1. LaTaON2 (lanthanum tantalum oxynitride) (#69): r2SCANh electronic permittivity 9.05, lowest optical vibration at Γ -188 cm⁻¹, highest vibration at Γ, with the longitudinal shift 927 cm⁻¹
2. hexagonal dysprosium hydroxide: r2SCANh electronic permittivity 3.05, lowest optical vibration at Γ 117 cm⁻¹, highest vibration at Γ, with the longitudinal shift 3858 cm⁻¹
3. FeTiO3 (iron(II) titanate) (#9): HSE06, on the structure from r2SCAN+U electronic permittivity 5.53
4. inverse trirutile WCr2O6 (#136): HSE06, on the structure from r2SCAN+U electronic permittivity 5.64
5. Bi4La2O9 (#5): r²SCAN electronic permittivity 5.50, lowest optical vibration at Γ 58 cm⁻¹, highest vibration at Γ, with the longitudinal shift 601 cm⁻¹, mean frequency of the polar vibrations 92 cm⁻¹
6. Sr2OTe (#129): HSEsol electronic permittivity 4.73, lowest optical vibration at Γ 50 cm⁻¹, highest vibration at Γ, with the longitudinal shift 479 cm⁻¹
7. SnZrO4 (#65): r2SCANh electronic permittivity 4.11, lowest optical vibration at Γ 127 cm⁻¹, highest vibration at Γ, with the longitudinal shift 780 cm⁻¹
8. CuAlTe2 (I-42d): HSEsol electronic permittivity 7.83, lowest optical vibration at Γ 59 cm⁻¹, highest vibration at Γ, with the longitudinal shift 344 cm⁻¹
9. Sr3Al2O6 (P21): HSE06 electronic permittivity 2.83, lowest optical vibration at Γ 46 cm⁻¹, highest vibration at Γ, with the longitudinal shift 889 cm⁻¹
10. PtPb2O4 (#55): r2SCANh electronic permittivity 6.00, lowest optical vibration at Γ 38 cm⁻¹, highest vibration at Γ, with the longitudinal shift 625 cm⁻¹
11. Mg2Cd2TeS3 (C2): HSEsol electronic permittivity 4.90, lowest optical vibration at Γ 59 cm⁻¹, highest vibration at Γ, with the longitudinal shift 387 cm⁻¹
12. ThTa2O7 (C2/m): HSE06 electronic permittivity 4.63, lowest optical vibration at Γ 56 cm⁻¹, highest vibration at Γ, with the longitudinal shift 840 cm⁻¹